Simulation summary

r2SCAN run on Mo4AuGaN2 in P2/m, #10 finished: ΔHf = -0.25 eV per atom
r2SCAN run on AcPbGe in Cmcm, (151) surface finished: work function = 3.03 eV
r2SCAN run on YCuC in P42/mmc, #131, spin polarization neglected finished: mean atomic volume = 15.8 A^3/atom
r2SCAN run on FeOsIrGe in F-43m, #216, (110) surface plane, slab: large finished: r²SCAN ΔE_ads(F) = -0.59 eV
r2SCAN+rVV10 run on ZnAlSbTe in Pmn21, interstitial H finished: single-atom hydrogen binding energy in the host = -1.57 eV, relaxation volume of one H interstitial = -2.7 Å3, H-induced change in net cell magnetic moment (one atom added) = 0.00 μ_B
r2SCAN+U run on CaFe4O7 in P-3, #147 finished: D_calc = 4.52 g cm⁻³, E_hull (compound itself excluded from the hull) = 26 meV atom⁻¹ [experiment: CaFe4O7 (monoclinic): density = 4.44 g/cm³]
r2SCAN+rVV10 run on Rb2PtSe2 in Immm, #71 finished: total magnetic moment per atom = 0.00 μB per atom
PBEsol run on Tl2Te in Fm-3m finished: G = 1 GPa, modulus of elasticity = 4 GPa
r2SCAN run on Sr3SnSeS3 in R3m, #160, (11-23) surface plane finished: surface formation energy = 0.58 J m⁻²
r2SCAN+rVV10 run on Mg2ZnTe3 in Pnnm finished: total magnetic moment per atom = 0.00 μB per atom
r2SCAN+U+rVV10 run on CaMo2F14 in R-3, #148 finished: G = 7 GPa, modulus of elasticity = 18 GPa
r2SCAN run on Li7Ta11N16 in P2/m, #10 finished: D_calc = 11.23 g cm⁻³, E_hull (compound itself excluded from the hull) = 81 meV atom⁻¹, atomisation energy per atom = 6.37 eV per atom, Fermi-level density of states = 0.22 per eV per atom